Computed values

VPt4SSe9 (P3m1) by r2SCAN+D3(BJ) => unit-cell edge length a 3.687 Å, c lattice constant 26.31 Å
WMo2C3 (P-62m), Ge_C, 1 in 18 by r²SCAN => unit-cell edge length a 5.093 Å, c lattice constant 2.856 Å, mean distance between the dopant and its 6 nearest neighbours 2.353 Å, relative variation of the volume per atom 3.151 %